DFT results

compound, space group, system, method, remark, energy of substitution [eV]
BaZn3Al4, "P4/mmm, tetragonal", "substitutional silicon impurity at the aluminum site, 1 out of 16", r²SCAN+rVV10+SOC, doubtful, 0.35